Computed values

amorphous ternary oxide containing gallium and zinc in a mole ratio of 1 to 1, O atom (bonded to 2 Ga and 1 Zn at 1.81 to 2.00 Å), defect-free, quenched sample 4 by r²SCAN (remark: such values missed their lab check; a learned potential made the glass) => nuclear quadrupole coupling constant C_Q of ¹⁷O 5.18 MHz, quadrupolar asymmetry parameter ηQ 0.49
amorphous ternary oxide containing indium and zinc in a mole ratio of 1 to 3, O atom (bonded to 4 Zn; 3.91 Å from the defect) at an O vacancy (charge 0; the missing O was bonded to 4 Zn; nearest metals Zn at 1.6 Å, Zn at 1.8 Å, Zn at 1.9 Å, Zn at 2.1 Å and Zn at 3.5 Å) by r²SCAN (remark: such values missed their lab check; a learned potential made the glass) => nuclear quadrupole coupling constant C_Q of ¹⁷O -1.88 MHz, quadrupolar asymmetry parameter ηQ 0.28
amorphous In-Ga-Zn oxide (In:Ga:Zn = 1:3:6), O atom (bonded to 2 Ga and 1 Zn; 2.89 Å from the defect) at an O vacancy holding one H (charge -1; as H on metal; the missing O was bonded to 2 Ga and 2 Zn; nearest metals Zn at 1.8 Å, Zn at 2.2 Å, Ga at 2.7 Å, Ga at 3.1 Å and Ga at 3.4 Å) by LAK on r2SCAN geometries (remark: such values missed their lab check; a learned potential made the glass; it may ionize in a larger cell; metals trap two of the electrons, and in HSE06 such forms are almost never as stable as charge +1) => nuclear quadrupole coupling constant C_Q of ¹⁷O 4.75 MHz
non-crystalline In–Ga–Zn oxide with [In]:[Ga]:[Zn] = 2:3:1, O atom (bonded to 1 In and 2 Ga at 1.86 to 2.16 Å), defect-free, quenched sample 7 by HSE06 on r2SCAN geometries (remark: such values missed their lab check; a learned potential made the glass) => nuclear quadrupole coupling constant C_Q of ¹⁷O 5.63 MHz
non-crystalline In–Ga–Zn oxide with [In]:[Ga]:[Zn] = 2:1:2, O atom (bonded to 2 In and 1 Ga; 3.43 Å from the defect) at an O vacancy holding one H (charge +1; as H on metal; the missing O was bonded to 2 In and 1 Zn; nearest metals In at 2.1 Å, Zn at 2.5 Å, Zn at 2.6 Å, In at 2.7 Å and Zn at 3.2 Å) by HSE06 on r2SCAN geometries (remark: such values missed their lab check; a learned potential made the glass) => nuclear quadrupole coupling constant C_Q of ¹⁷O 5.53 MHz
non-crystalline In–Ga–Zn oxide with [In]:[Ga]:[Zn] = 1:4:1, O atom (bonded to 2 In and 1 Ga at 1.82 to 2.48 Å), defect-free, quenched sample 7 by HSE06 on r2SCAN geometries (remark: such values missed their lab check; a learned potential made the glass; the sign means little, as η is near 1) => nuclear quadrupole coupling constant C_Q of ¹⁷O 4.87 MHz
non-crystalline In–Ga–Zn oxide with [In]:[Ga]:[Zn] = 3:1:2, O atom (neighbours Zn at 1.94 Å (which has 4 O), In at 2.08 Å (6 O), In at 2.21 Å (6 O), In at 2.28 Å (6 O); 2.69 Å from the defect) at interstitial H (charge -1; as H on metal; nearest metals In at 1.8 Å, Zn at 2.0 Å, Ga at 2.7 Å, In at 2.8 Å and Zn at 2.9 Å) by LAK on r2SCAN geometries (remark: such values missed their lab check; a learned potential made the glass; usually not the lowest form at this charge; includes a lasting rearrangement of the glass; the sign means little, as η is near 1) => nuclear quadrupole coupling constant C_Q of ¹⁷O -2.50 MHz, quadrupolar asymmetry parameter ηQ 0.85
non-crystalline In–Ga–Zn oxide with [In]:[Ga]:[Zn] = 1:1:2, O atom (bonded to 2 In and 2 Zn; 2.75 Å from the defect) at an O vacancy (charge +2; the missing O was bonded to 4 In; nearest metals In at 2.3 Å, In at 2.4 Å, In at 2.4 Å, Zn at 2.8 Å and In at 3.3 Å) by LAK on r2SCAN geometries (remark: such values missed their lab check; a learned potential made the glass; includes a lasting rearrangement of the glass) => nuclear quadrupole coupling constant C_Q of ¹⁷O 2.65 MHz
amorphous Ga-Zn oxide (Ga:Zn = 2:1), O atom (bonded to 2 Ga and 2 Zn; 2.92 Å from the defect) at an O vacancy (charge 0; the missing O was bonded to 2 Ga and 1 Zn; nearest metals Ga at 1.4 Å, Ga at 1.7 Å, Zn at 2.1 Å, Ga at 3.5 Å and Ga at 3.8 Å) by r²SCAN (remark: such values missed their lab check; a learned potential made the glass; the sign means little, as η is near 1) => nuclear quadrupole coupling constant C_Q of ¹⁷O 3.01 MHz, quadrupolar asymmetry parameter ηQ 0.99
amorphous Ga2O3, O atom (bonded to 3 Ga at 1.81 to 1.98 Å), defect-free, quenched sample 5 by r²SCAN (remark: such values missed their lab check; a learned potential made the glass) => nuclear quadrupole coupling constant C_Q of ¹⁷O 5.83 MHz, quadrupolar asymmetry parameter ηQ 0.43
amorphous ternary oxide containing indium and zinc in a mole ratio of 5 to 1, O atom (bonded to 4 In; 3.84 Å from the defect) at an O vacancy (charge +2; the missing O was bonded to 4 In; nearest metals In at 2.3 Å, In at 2.7 Å, In at 2.7 Å, In at 2.9 Å and In at 3.5 Å) by HSE06 on r2SCAN geometries (remark: such values missed their lab check; a learned potential made the glass; includes a lasting rearrangement of the glass) => nuclear quadrupole coupling constant C_Q of ¹⁷O 0.74 MHz
amorphous ternary oxide containing gallium and zinc in a mole ratio of 5 to 1, O atom (bonded to 3 Ga; 2.80 Å from the defect) at an O vacancy (charge 0; the missing O was bonded to 3 Ga and 1 Zn; nearest metals Ga at 1.6 Å, Ga at 1.8 Å, Ga at 2.1 Å, Zn at 2.7 Å and Ga at 3.5 Å) by HSE06 on r2SCAN geometries (remark: such values missed their lab check; a learned potential made the glass) => nuclear quadrupole coupling constant C_Q of ¹⁷O 5.74 MHz
amorphous ternary oxide containing indium and gallium in a mole ratio of 1 to 5, O atom (neighbours Ga at 1.86 Å (which has 4 O), Ga at 1.92 Å (5 O), In at 2.12 Å (5 O); 3.59 Å from the defect) at an O vacancy (charge 0; the missing O was bonded to 1 In and 2 Ga; nearest metals Ga at 1.5 Å, In at 1.8 Å, Ga at 2.3 Å, Ga at 3.2 Å and Ga at 3.4 Å) by r²SCAN (remark: such values missed their lab check; a learned potential made the glass; the sign means little, as η is near 1) => nuclear quadrupole coupling constant C_Q of ¹⁷O -2.90 MHz, quadrupolar asymmetry parameter ηQ 0.96
amorphous ternary oxide containing indium and gallium in a mole ratio of 2 to 1, O atom (bonded to 2 In and 1 Ga; 2.99 Å from the defect) at interstitial H (charge -1; as a hydroxyl; nearest metals In at 2.8 Å, In at 2.8 Å, In at 3.0 Å, In at 3.0 Å and In at 3.2 Å) by r²SCAN (remark: such values missed their lab check; a learned potential made the glass; metals trap two of the electrons, and in HSE06 such forms are almost never as stable as charge +1; includes a lasting rearrangement of the glass) => nuclear quadrupole coupling constant C_Q of ¹⁷O 6.08 MHz, quadrupolar asymmetry parameter ηQ 0.20
non-crystalline In–Ga–Zn oxide with [In]:[Ga]:[Zn] = 3:2:1, O atom (bonded to 2 In and 1 Ga at 1.82 to 2.14 Å), defect-free, quenched sample 3 by HSE06 on r2SCAN geometries (remark: such values missed their lab check; a learned potential made the glass) => nuclear quadrupole coupling constant C_Q of ¹⁷O -4.26 MHz
amorphous In-Zn oxide (In:Zn = 1:5), O atom (neighbours Zn at 1.89 Å (which has 3 O), Zn at 1.89 Å (4 O), Zn at 1.90 Å (4 O); 3.46 Å from the defect) at an O vacancy with one H 2.2 Å away (charge -1; as H on metal; the missing O was bonded to 4 Zn; the metals nearest to the vacant site are Zn at 1.6 Å, Zn at 1.6 Å, Zn at 1.9 Å, Zn at 2.3 Å and Zn at 3.4 Å) by HSE06 on r2SCAN geometries (remark: such values missed their lab check; a learned potential made the glass; it may ionize in a larger cell; metals trap two of the electrons, and in HSE06 such forms are almost never as stable as charge +1) => nuclear quadrupole coupling constant C_Q of ¹⁷O 4.46 MHz, quadrupolar asymmetry parameter ηQ 0.33